Simulation summary

Within MACE-MPA-0 (machine-learned potential), CoRuP₂ [P2₁/m, no. 11] is found to have a lowest optical phonon at the zone centre (negative if imaginary) of 76.47 cm⁻¹.

AuCu₂Ag [P4/mmm, no. 123] was studied in r²SCAN, where its lowest optical phonon at the zone centre (negative if imaginary) equals 97.14 cm⁻¹.

AlAg₃Cu₄ [Pmm2, no. 25] was studied in PET-OMat-S (machine-learned potential), where its lowest optical phonon at the zone centre (negative if imaginary) equals 73.14 cm⁻¹.

Within rVV10, C₁₈H₁₀F₂N₂O₄ [P1̄, no. 2] (under 2 GPa) is found to have a lowest optical phonon at the zone centre (negative if imaginary) of 69.35 cm⁻¹.

Within PET-OMat-S (machine-learned potential), Pb₄CuSe₂Te₃ [I4mm, no. 107] is found to have a lowest optical phonon at the zone centre (negative if imaginary) of -78.26 cm⁻¹.

rock-salt YN [Fm3̄m, no. 225] (+0.8% (110) biaxial strain) was studied in r²SCAN, where its lowest optical phonon at the zone centre (negative if imaginary) equals 176.7 cm⁻¹.

Within r²SCAN, CsRb₃Gd₄S₈ [R3̄m, no. 166] is found to have a lowest optical phonon at the zone centre (negative if imaginary) of 56.36 cm⁻¹.

A free-standing 2D crystal of WS₂ was studied in LDA, where its lowest optical phonon at the zone centre (negative if imaginary) equals 299.8 cm⁻¹.

Au₂Ag₆P [Immm, no. 71] was studied in GGA-PBEsol, where its lowest optical phonon at the zone centre (negative if imaginary) equals 32.21 cm⁻¹.

C₇H₇ClO₄ [P1̄, no. 2] was studied in PET-MAD-S 1.6+D3(BJ) (machine-learned potential), where its lowest optical phonon at the zone centre (negative if imaginary) equals 39.03 cm⁻¹.

Within GGA-PBEsol, Li4UO5 [I4/m] is found to have a lowest optical phonon at the zone centre (negative if imaginary) of 189.7 cm⁻¹, a mean electronic relative permittivity of 4.312, a long-wavelength refractive index (mean over directions) of 2.076 and a birefringence (extraordinary less ordinary index) of 0.074.

MgCd₂Zn₂O₅ [Cm, no. 8] was studied in PET-OMat-S (machine-learned potential), where its lowest optical phonon at the zone centre (negative if imaginary) equals 57.44 cm⁻¹.

Within r²SCAN, WMoCo [Imm2, no. 44] is found to have a lowest optical phonon at the zone centre (negative if imaginary) of 38.08 cm⁻¹.

Within PET-OMat-S (machine-learned potential), Ag₂SnSbSe₄ [P2/m, no. 10] is found to have a lowest optical phonon at the zone centre (negative if imaginary) of 41.85 cm⁻¹.

Within GGA-PBEsol, Rh₆Zn₃Al₂Ga [Cmmm, no. 65] is found to have a lowest optical phonon at the zone centre (negative if imaginary) of 99.46 cm⁻¹.

FeNi₅Al₂ [I4/mmm, no. 139] was studied in EAM (force field), where its lowest optical phonon at the zone centre (negative if imaginary) equals 74.44 cm⁻¹.